First-principles data

We ran r2SCAN+rVV10 on Ga(NMe2)3 adsorbed on bare amorphous InGaZnO4 (molecularly adsorbed at 0.86 per nm²) (remark: the gap nearly closes, so it's sensitive to the cell and method; one small patch, and a learned potential made the glass; a bond of the surface opens) and found that its shortest bond from adsorbate N to surface Zn is 2.01 Å, its shortest bond from adsorbate N to surface Ga is 1.92 Å, its shortest bond from adsorbate Ga to surface O is 1.81 Å, its largest change in Ga-N bond length on adsorption is 0.229 Å and its largest change in C-N bond length on adsorption is 0.044 Å.

When SiH3(NiPr2) adsorbed on fluorinated wurtzite ZnO(10-10), with 11.9 F per nm² (coverage 0.75 per nm², intact) is calculated with r2SCAN+rVV10 (remark: the surface is metastable, as it has a lower form; a bond of the surface opens), the shortest bond from adsorbate N to surface Zn is 2.06 Å, the largest change in Si-N bond length on adsorption is 0.093 Å, the largest change in C-N bond length on adsorption is 0.059 Å and the largest change in Si-H bond length on adsorption is -0.012 Å.